Ba2Pt4SnBi3 in P-4m2, Sn-119 Mossbauer data | r2SCAN+rVV10 | isomer shift against CaSnO3 or SnO2 (Sn) 1.93 mm/s | quadrupole splitting (Sn) 0.86 mm/s | field gradient Vzz (Sn) -10.4 ×10²¹ V/m² | field gradient's asymmetry (Sn) 0.00
K2SnSe3 in P-1, 119Sn Mössbauer spectrum | r2SCAN+rVV10 | isomer shift against CaSnO3 or SnO2 (Sn) 1.51 mm/s | quadrupole splitting (Sn) 1.13 mm/s | field gradient Vzz (Sn) 11.8 ×10²¹ V/m² | field gradient's asymmetry (Sn) 0.99
K2Sn(NH2)6 in R-3, 119Sn Mössbauer spectrum | r2SCAN | isomer shift against CaSnO3 or SnO2 (Sn) 0.46 mm/s | quadrupole splitting (Sn) -0.12 mm/s | field gradient Vzz (Sn) 1.47 ×10²¹ V/m² | field gradient's asymmetry (Sn) 0.00
Cs6SnCl8 in R-3, Sn-119 Mossbauer data | r2SCAN+rVV10 | isomer shift against CaSnO3 or SnO2 (Sn) 4.35 mm/s | quadrupole splitting (Sn) -0.08 mm/s | field gradient Vzz (Sn) 1.01 ×10²¹ V/m² | field gradient's asymmetry (Sn) 0.00
LaCuSnSe3 in Cmcm, 119Sn Mössbauer spectrum | r2SCAN+rVV10 | isomer shift against CaSnO3 or SnO2 (Sn) 3.92 mm/s | quadrupole splitting (Sn) 0.31 mm/s | field gradient Vzz (Sn) -3.64 ×10²¹ V/m² | field gradient's asymmetry (Sn) 0.27
In2Sn2S3 in C2/c, 119Sn Mössbauer spectrum | r2SCAN+rVV10 | isomer shift against CaSnO3 or SnO2 (Sn) 3.28 mm/s | quadrupole splitting (Sn) -1.24 mm/s | field gradient Vzz (Sn) 13.3 ×10²¹ V/m² | field gradient's asymmetry (Sn) 0.90
Pd12Au6Sn in R-3, 119Sn Mössbauer spectrum | r2SCAN | isomer shift against CaSnO3 or SnO2 (Sn) 1.41 mm/s | quadrupole splitting (Sn) 0.03 mm/s | field gradient Vzz (Sn) -0.42 ×10²¹ V/m² | field gradient's asymmetry (Sn) 0.00
Ba2Pd3Sn in R-3m, 119Sn Mössbauer spectrum | r2SCAN | isomer shift against CaSnO3 or SnO2 (Sn) 1.63 mm/s | quadrupole splitting (Sn) -0.71 mm/s | field gradient Vzz (Sn) 8.58 ×10²¹ V/m² | field gradient's asymmetry (Sn) 0.00
Ti3SnO8 in P2, Sn-119 Mossbauer data | r2SCAN | isomer shift against CaSnO3 or SnO2 (Sn) 0.08 mm/s | quadrupole splitting (Sn) -0.35 mm/s | field gradient Vzz (Sn) 3.91 ×10²¹ V/m² | field gradient's asymmetry (Sn) 0.71
Pd3Au2Sn in Cmmm, 119Sn Mössbauer spectrum | r2SCAN | isomer shift against CaSnO3 or SnO2 (Sn) 1.52 mm/s | quadrupole splitting (Sn) -0.16 mm/s | field gradient Vzz (Sn) 1.96 ×10²¹ V/m² | field gradient's asymmetry (Sn) 0.31
Heusler Ru2HfSn in Fm-3m, Sn-119 Mossbauer data | r2SCAN | isomer shift against CaSnO3 or SnO2 (Sn) 1.21 mm/s | quadrupole splitting (Sn) 0.00 mm/s
TlAcSn2Cl8 in P-1, Sn-119 Mossbauer data | r2SCAN+rVV10 | isomer shift against CaSnO3 or SnO2 (Sn) 3.65 mm/s | quadrupole splitting (Sn) 1.34 mm/s | field gradient Vzz (Sn) -16.1 ×10²¹ V/m² | field gradient's asymmetry (Sn) 0.07
Ca2Sn3O8 in P63mc, Sn-119 Mossbauer data | r2SCAN | isomer shift against CaSnO3 or SnO2 (Sn) 0.24 mm/s | quadrupole splitting (Sn) -1.12 mm/s | field gradient Vzz (Sn) 13.4 ×10²¹ V/m² | field gradient's asymmetry (Sn) 0.07
Ti6Sn2O in I4/mmm, Sn-119 Mossbauer data | r2SCAN | isomer shift against CaSnO3 or SnO2 (Sn) 1.48 mm/s | quadrupole splitting (Sn) -0.09 mm/s | field gradient Vzz (Sn) 1.10 ×10²¹ V/m² | field gradient's asymmetry (Sn) 0.00
NbRhSn half-Heusler, Sn-119 Mossbauer data | r2SCAN | isomer shift against CaSnO3 or SnO2 (Sn) 1.47 mm/s | quadrupole splitting (Sn) 0.00 mm/s
YPt2Sn in P63/mmc, Sn-119 Mossbauer data | r2SCAN | isomer shift against CaSnO3 or SnO2 (Sn) 1.49 mm/s | quadrupole splitting (Sn) -1.39 mm/s | field gradient Vzz (Sn) 16.8 ×10²¹ V/m² | field gradient's asymmetry (Sn) 0.00
CaLaInSn in Pmmm, Sn-119 Mossbauer data | r2SCAN | isomer shift against CaSnO3 or SnO2 (Sn) 2.04 mm/s | quadrupole splitting (Sn) 1.50 mm/s | field gradient Vzz (Sn) -17.0 ×10²¹ V/m² | field gradient's asymmetry (Sn) 0.63
YIrSn2 in Cmcm, Sn-119 Mossbauer data | r2SCAN | isomer shift against CaSnO3 or SnO2 (Sn) 1.72 mm/s | quadrupole splitting (Sn) -1.14 mm/s | field gradient Vzz (Sn) 13.3 ×10²¹ V/m² | field gradient's asymmetry (Sn) 0.47
CaAu2SnSe4 in I222, Sn-119 Mossbauer data | r2SCAN+rVV10 | isomer shift against CaSnO3 or SnO2 (Sn) 1.69 mm/s | quadrupole splitting (Sn) -0.29 mm/s | field gradient Vzz (Sn) 3.30 ×10²¹ V/m² | field gradient's asymmetry (Sn) 0.54
AgSn in Cmcm, Sn-119 Mossbauer data | r2SCAN | isomer shift against CaSnO3 or SnO2 (Sn) 2.69 mm/s | quadrupole splitting (Sn) -0.24 mm/s | field gradient Vzz (Sn) 2.84 ×10²¹ V/m² | field gradient's asymmetry (Sn) 0.46
Janus SnSeS in P3m1, Sn-119 Mossbauer data | r2SCAN+rVV10 | isomer shift against CaSnO3 or SnO2 (Sn) 1.23 mm/s | quadrupole splitting (Sn) -0.06 mm/s | field gradient Vzz (Sn) 0.71 ×10²¹ V/m² | field gradient's asymmetry (Sn) 0.00
MgZrAgSn in Pmmm, Sn-119 Mossbauer data | r2SCAN | isomer shift against CaSnO3 or SnO2 (Sn) 1.80 mm/s | quadrupole splitting (Sn) -1.85 mm/s | field gradient Vzz (Sn) 22.2 ×10²¹ V/m² | field gradient's asymmetry (Sn) 0.16
Mo6AlSn in Pm-3, Sn-119 Mossbauer data | r2SCAN | isomer shift against CaSnO3 or SnO2 (Sn) 1.30 mm/s | quadrupole splitting (Sn) 0.00 mm/s
SrSnSe2F in P4/nmm, Sn-119 Mossbauer data | r2SCAN | isomer shift against CaSnO3 or SnO2 (Sn) 2.54 mm/s | quadrupole splitting (Sn) 1.25 mm/s | field gradient Vzz (Sn) -15.0 ×10²¹ V/m² | field gradient's asymmetry (Sn) 0.00
Y2AlSnC in P4/mmm, Sn-119 Mossbauer data | r2SCAN | isomer shift against CaSnO3 or SnO2 (Sn) 1.85 mm/s | quadrupole splitting (Sn) 1.06 mm/s | field gradient Vzz (Sn) -12.8 ×10²¹ V/m² | field gradient's asymmetry (Sn) 0.00
Cu14AuSn in Amm2, Sn-119 Mossbauer data | r2SCAN | isomer shift against CaSnO3 or SnO2 (Sn) 1.50 mm/s | quadrupole splitting (Sn) 0.40 mm/s | field gradient Vzz (Sn) -4.28 ×10²¹ V/m² | field gradient's asymmetry (Sn) 0.85
CH3NH3SnBr3 in Pm, Sn-119 Mossbauer data | r2SCAN+rVV10 | isomer shift against CaSnO3 or SnO2 (Sn) 3.91 mm/s | quadrupole splitting (Sn) 0.28 mm/s | field gradient Vzz (Sn) -3.28 ×10²¹ V/m² | field gradient's asymmetry (Sn) 0.32
Ca3Pd3Sn in Cmcm, Sn-119 Mossbauer data | r2SCAN | isomer shift against CaSnO3 or SnO2 (Sn) 1.79 mm/s | quadrupole splitting (Sn) -0.48 mm/s | field gradient Vzz (Sn) 5.74 ×10²¹ V/m² | field gradient's asymmetry (Sn) 0.13
Sc6SnAs2Se3 in C2/m, Sn-119 Mossbauer data | r2SCAN | isomer shift against CaSnO3 or SnO2 (Sn) 1.95 mm/s | quadrupole splitting (Sn) -0.33 mm/s | field gradient Vzz (Sn) 3.79 ×10²¹ V/m² | field gradient's asymmetry (Sn) 0.49
SrPdSnSb in Cmcm, Sn-119 Mossbauer data | r2SCAN+rVV10 | isomer shift against CaSnO3 or SnO2 (Sn) 1.88 mm/s | quadrupole splitting (Sn) 1.18 mm/s | field gradient Vzz (Sn) -14.3 ×10²¹ V/m² | field gradient's asymmetry (Sn) 0.04
La2Rh2Sn in Immm, 119Sn Mössbauer spectrum | r2SCAN | isomer shift against CaSnO3 or SnO2 (Sn) 1.72 mm/s | quadrupole splitting (Sn) -0.22 mm/s | field gradient Vzz (Sn) 2.66 ×10²¹ V/m² | field gradient's asymmetry (Sn) 0.25
Rb2Al2SnSi in P4mm, Sn-119 Mossbauer data | r2SCAN | isomer shift against CaSnO3 or SnO2 (Sn) 2.04 mm/s | quadrupole splitting (Sn) 0.38 mm/s | field gradient Vzz (Sn) -4.59 ×10²¹ V/m² | field gradient's asymmetry (Sn) 0.00